First-principles data

| Formula | Symmetry | Case | Theory | Remark | Result | measured |
|---|---|---|---|---|---|---|
| Mn2IrPd | P4/mmm | - | PBE | - | highest spin moment of any atom 3.290 μB | - |
| Co2PtNi intermetallic | Cmmm, no. 65 | - | PBE | - | electronic DOS in a window of about ±0.2 eV centered on the Fermi energy 1.121 states/eV per atom; average Fermi velocity 3.123 10⁵ m/s; spin polarization P close to the Fermi level -71.27 %; highest spin moment of any atom 1.751 μB; free-carrier plasma energy averaged over all directions 6.148 eV; direction-averaged ρλ 6.555 10⁻¹⁶ Ω m² | - |
| HfSn2SiO8 | Pmmm | -1% biaxial strain in the (001) plane | r²SCAN | - | me* 0.33 m₀ | - |
| sodium chloride NaCl | - | lattice fixed to that of NaBr | PBE | doubtful | static relative permittivity 11 | unstrained NaCl (rocksalt, Fm-3m): static permittivity = 5.9 (at 1 kHz) |